Computed values

At the DFT-r2SCAN level, Sc-doped wurtzite AlN with Sc on 41.7% of cation sites ((0001) film at 0% biaxial strain, one quasi-random Al28Sc20N48 cell, lowest unconstrained path found for polarization reversal in 48 formula units) (remark: not checked against measurements) shows a polarisation switching barrier of 55.3 meV per formula unit. According to HSE06 on r2SCAN geometries, an O atom (bonded to 2 In, 1 Ga and 1 Zn; 3.40 Å from the defect) at interstitial H (charge -1; as a hydroxyl; nearest metals Ga at 2.4 Å, Zn at 2.7 Å, Ga at 2.8 Å, Zn at 2.8 Å and Zn at 3.0 Å) in In-Ga-Zn oxide (amorphous, 3:1:1 metal atomic ratio) (remark: such values missed their lab check; a learned potential made the glass; it may ionize in a larger cell; metals trap two of the electrons, and in HSE06 such forms are almost never as stable as charge +1; includes a lasting rearrangement of the glass) has an oxygen-17 quadrupolar coupling C_Q of 3.38 MHz. According to HSE06 on r2SCAN geometries, an extra Ni atom in hydrogenated amorphous silicon carbonitride (SiCN:H) with 39% H (charge 0, mean over cells) (remark: not checked against measurements; the glass is a bond-switching model; a saddle is unconfirmed) has an activation barrier for moving 10 Å from the ground-state site of 1.71 eV. According to PBE0-D3(BJ), the gas-phase reaction ZnClBr → ZnBr + Cl has a d<sub>reactant</sub>(Zn-Cl), leaving ligand of 2.071 Å, a Wiberg-Mayer bond order to the leaving group (total) of 0.50, a k<sub>rel</sub> (relaxed force constant) of the bond undergoing dissociation of 268 N/m, a Σq_Bader over the atoms of the leaving ligand, reactant state of -0.56 e and a D<sub>e</sub> (frozen fragment geometries) of 428 kJ/mol. At the ωB97M-V/SMD//B3LYP-D4 level, HF<sub>2</sub>⁻-mediated Si–O bond scission in the SiO<sub>2</sub> model cluster Si(OH)F<sub>2</sub>-OSiH<sub>3</sub> in water (1 further explicit water, etchant at 1 mol/L, associative path) (remark: this method missed its lab check; with so few waters the separated reactants lie too high, so the etchant seems too reactive) shows a ΔG<sub>RC</sub> relative to isolated reactants (T = 25 °C) of 9.1 kJ/mol, a ΔG<sub>TS1</sub> referenced to the separate reactants (Si–F bond making and H transfer, T = 25 °C) of 16.2 kJ/mol, a Gibbs free energy change for forming the intermediate adduct from the separated reactants at 25 °C of -10.3 kJ/mol, a free energy of the second transition state (Si–O bond breaking and hydrogen transfer) with respect to the isolated reactants at 25 °C of 29.4 kJ/mol and a ΔG of the product complex vs. separated reactants (25 °C) of -25.8 kJ/mol. At the DFT-r2SCAN level, a Ga atom (bonded to 4 O; 2.82 Å from the defect) at an O vacancy holding one H (charge +1; as H on metal; the missing O was bonded to 1 In, 1 Ga and 1 Zn; nearest metals Zn at 1.8 Å, In at 2.0 Å, Ga at 2.8 Å, Zn at 3.0 Å and Zn at 3.3 Å) in low-density amorphous InGaZnO<sub>4</sub> (5.24 g/cm³) (remark: not checked against measurements; a learned potential made the glass; the structure isn't a minimum in HSE06; without the cell's charged background, about 0.2 eV higher per unit of positive charge; with the core hole its sign may differ) shows an initial-state contribution to the Ga 1s binding energy shift from the average over Ga atoms in the defect-free film of 0.67 eV and a Ga 1s binding energy shift in the initial-state approximation, relative to the same atom without the defect of 0.57 eV. At the LAK ΔSCF on r2SCAN geometries level, a Ga atom (with a share of the trapped electrons; neighbours O at 1.83, 1.87 and 1.89 Å; nearest metal In at 2.62 Å; 4.23 Å from the defect) at interstitial H (charge -1; as a hydroxyl; nearest metals In at 2.8 Å, In at 2.8 Å, In at 2.9 Å, In at 3.0 Å and In at 3.1 Å) in In-Ga-Zn oxide (amorphous, 2:1:1 metal atomic ratio) (remark: not checked against measurements; a learned potential made the glass; it may ionize in a larger cell; metals trap two of the electrons, and in HSE06 such forms are almost never as stable as charge +1; includes a lasting rearrangement of the glass; without the cell's charged background, about 0.2 eV higher per unit of positive charge) shows a Ga 2p binding energy relative to the average for gallium in the defect-free film of -0.86 eV. At the r2SCAN-D4/SMD//B3LYP-D4 level, the aqueous cleavage of the V-O bond of VO(OH)2-OVO(OH)2 (a cluster model of V2O5) by HF (3 further explicit waters, etchant at 1 mol/L, a path on which the metal first binds the new group) (remark: this method missed its lab check; the metal has fewer neighbors than in many solids, so may react far more easily than its film; the metal may hold too few waters; ωB97M-V's barriers on metals are below measured ones; forms with a further bridge, which can be much lower, were left out) shows a Δ‡G at 25 °C (greatest increase from the reactants or any preceding local minimum) of 58.9 kJ/mol and a log10(k<sub>Eyring</sub>/s⁻¹) per bond at 25 °C with 1 mol/L etchant of 2.5. According to ωB97M-V without VV10//ωB97X-D3(BJ), gaseous C4H2 (name: butadiyne) has a permanent dipole moment (PDM) of 0.00 D and a mean electronic polarisability at zero frequency of 7.24 Å³. According to CCSD(T)//ωB97X-D3(BJ), NH<sub>2</sub>⁻ formation from gaseous CoF(NH<sub>2</sub>) by electron-induced ion-pair dissociation, leaving CoF⁺ (remark: not checked against measurements) has a thermodynamic threshold (T = 0 K) of 11.55 eV. At the ωB97M-V//ωB97X-D3(BJ) level, gaseous OiPr (name: isopropoxyl radical) (remark: not checked against measurements) shows a first vertical ionization energy of 10.02 eV, an adiabatic ionization energy (rearranged cation) of 5.56 eV, a VEA of 1.50 eV and an anion vertical electron detachment energy (VEDE) of 1.84 eV. At the DFT-r2SCAN level, Sc on C's site at the coherent twin boundary on (111) in C [Fd-3m] (charge -1) (remark: not checked against measurements) shows an E<sub>seg</sub> at the site nearest the fault plane, negative for binding of -0.169 eV and a segregation energy at the lowest-energy site near the fault (negative = bound) of -0.779 eV. At the r2SCAN+SOC level, Ba2Bi3 [Immm] (r2SCAN structure, axes a < b < c) (remark: without dispersion, so weakly bound layers or chains may lie too far apart) shows a ρλ along the a axis at constant λ of 46.1 ×10⁻¹⁶ Ω m², a ρ₀λ product along b (constant mean free path approximation) of 13.6 ×10⁻¹⁶ Ω m², a ρλ along the c axis at constant λ of 229 ×10⁻¹⁶ Ω m² and a resistivity times electron mean free path (same λ for all states, from the directional mean of the conductivity) of 30.2 ×10⁻¹⁶ Ω m². At the PBEsol on r2SCAN+rVV10 geometries level, anatase TiO2 with 1 Ca for Ti and 2 interstitial H in 16 formula units (lowest arrangement found, stress-free, space group C2, the ideal anatase cell's axes a ≤ b) (remark: this method missed its lab check) shows an electronic contribution to the permittivity along a of 6.31, an ion-clamped dielectric constant along b of 6.31 and a high-frequency relative permittivity parallel to the c axis of 5.88. At the HSE06 ΔSCF on r2SCAN geometries level, an In atom (with a share of the trapped electrons; neighbours O at 2.21, 2.22, 2.22 and 2.29 Å; nearest metal Zn at 3.04 Å; 1.96 Å from the defect) at an O vacancy (charge 0; the missing O was bonded to 3 In; nearest metals In at 2.0 Å, In at 2.1 Å, In at 2.3 Å, In at 2.9 Å and Zn at 3.2 Å) in In-Ga-Zn oxide (amorphous, 10:1:1 metal atomic ratio) (remark: not checked against measurements; a learned potential made the glass; it may ionize in a larger cell) shows an In 3d binding energy relative to the average for indium in the defect-free film of -0.17 eV. According to transition-state theory on HSE06-D3(BJ)//r2SCAN+rVV10, the reaction O-[C3H9Si]* + MoF6 → O-MoF5* + [C3H9Si]F at a full inhibitor layer of (dimethylamino)trimethylsilane (bound by SiMe3(NMe2) + H* → SiC3H9* + C2H7N; 2.7 per nm²), less one molecule per cell, on a-Al<sub>2</sub>O<sub>3</sub> (7.2 OH/nm²) (1.11 nm² cell, gas at 10 Pa) (remark: not checked against measurements; an unconfirmed saddle; one patch of a glass that a learned potential made; the slab has a lower form; with estimated vibrations) has a log₁₀ of the net reaction rate per surface site (s⁻¹) at 250 °C, side reactions ignored of -4.2, a log₁₀ of the net reaction rate per surface site (s⁻¹) at 400 °C, side reactions ignored of -3.4 and a log₁₀ of the net reaction rate per surface site (s⁻¹) at 550 °C, side reactions ignored of -2.9.